DFT results

At the vdW-DF3-opt2 level, Y<sub>3</sub>Sc<sub>3</sub>RhPbSi [P-6] (-3.6% biaxial strain in the (0001) plane, other dimensions held) (remark: doubtful: the average over energy may be far from the value at the Fermi level itself, and can even change the other way) shows a N(E) within ~0.2 eV of E<sub>F</sub> of 1.015 states/eV per atom.
According to MS-B86bl, TaFe3 [Pm-3m] has a N(E) within ~0.2 eV of E<sub>F</sub> of 0.624 states/eV per atom, a mean magnitude of the group velocity on the Fermi surface of 3.704 10⁵ m/s, a spin polarisation in the vicinity of the Fermi level of -39.23 % and a maximum atom-resolved spin moment of 1.036 μ_B.
According to WC, Sc<sub>3</sub>VO<sub>6</sub> [R3] has a N(E) within ~0.2 eV of E<sub>F</sub> of 0.600 states/eV per atom, a spin polarisation in the vicinity of the Fermi level of 100 % and a maximum atom-resolved spin moment of 1.741 μ_B.
At the LDA level, PbWS<sub>2</sub>Se<sub>2</sub> [C2/m] shows a N(E) within ~0.2 eV of E<sub>F</sub> of 0.466 states/eV per atom.
At the mBEEF level, HfTiSi [P4/nmm] shows a N(E) within ~0.2 eV of E<sub>F</sub> of 0.694 states/eV per atom.
At the revTPSS level, cadmium(II) oxide [Fm-3m] (+1% biaxial strain in the (001) plane) shows a N(E) within ~0.2 eV of E<sub>F</sub> of 0.225 states/eV per atom, a mean magnitude of the group velocity on the Fermi surface of 2.221 10⁵ m/s, a strain energy E<sub>s</sub> of 1.650 meV atom⁻¹ and a mean biaxial stress (tension positive) of 2.135 GPa.
According to LAK, TiWAl<sub>6</sub> [C2/m] (-0.5% uniaxial strain along [100]) has a N(E) within ~0.2 eV of E<sub>F</sub> of 0.176 states/eV per atom.
According to TPSS, TaRh [Pmma] has a N(E) within ~0.2 eV of E<sub>F</sub> of 0.931 states/eV per atom and a mean magnitude of the group velocity on the Fermi surface of 4.247 10⁵ m/s.
According to TM, Fe<sub>5</sub>Pt<sub>2</sub> [C2/m] (on the lattice of Fe5Co2) has a N(E) within ~0.2 eV of E<sub>F</sub> of 0.986 states/eV per atom, a spin polarisation in the vicinity of the Fermi level of 6.85 % and a maximum atom-resolved spin moment of 2.454 μ_B.
At the rev-vdW-DF2 level, Mo<sub>2</sub>NbTe<sub>6</sub> [C2/m] (on the lattice of Mo2VTe6) shows a N(E) within ~0.2 eV of E<sub>F</sub> of 0.678 states/eV per atom, a spin polarisation in the vicinity of the Fermi level of 11.29 % and a maximum atom-resolved spin moment of 0.145 μ_B.
At the WC level, a 2D form of Nb<sub>2</sub>S<sub>3</sub>Te shows a N(E) within ~0.2 eV of E<sub>F</sub> of 0.846 states/eV per atom.
At the r2SCAN level, Ta<sub>2</sub>GaC [R-3m] shows a N(E) within ~0.2 eV of E<sub>F</sub> of 0.441 states/eV per atom and a mean magnitude of the group velocity on the Fermi surface of 5.370 10⁵ m/s.
At the LDA level, CuMo8 [I4/mmm] (+1.5% uniaxial strain along [110], other dimensions held) shows a N(E) within ~0.2 eV of E<sub>F</sub> of 0.803 states/eV per atom.
According to PBEsol, Zr<sub>2</sub>Ir<sub>3</sub>CuSi<sub>4</sub> [P-4m2] has a N(E) within ~0.2 eV of E<sub>F</sub> of 0.429 states/eV per atom, a G<sub>VRH</sub> of 42.22 GPa, a VRH-averaged elastic modulus E of 118.4 GPa, an elastic constant C<sub>11</sub> of 243.6 GPa, an elastic constant C<sub>12</sub> of 154.4 GPa and an elastic constant C<sub>13</sub> of 201.0 GPa.
According to r2SCAN, AgPdSn [F-43m] has a N(E) within ~0.2 eV of E<sub>F</sub> of 0.417 states/eV per atom, a mean magnitude of the group velocity on the Fermi surface of 10.63 10⁵ m/s, a G<sub>VRH</sub> of 7.47 GPa, a VRH-averaged elastic modulus E of 21.87 GPa, an elastic constant C<sub>11</sub> of 110.8 GPa and an elastic constant C<sub>12</sub> of 94.39 GPa.
According to LAK, Ni<sub>3</sub>FePt<sub>4</sub> [P4/mmm] has a N(E) within ~0.2 eV of E<sub>F</sub> of 0.831 states/eV per atom, a spin polarisation in the vicinity of the Fermi level of -66.38 % and a maximum atom-resolved spin moment of 3.349 μ_B.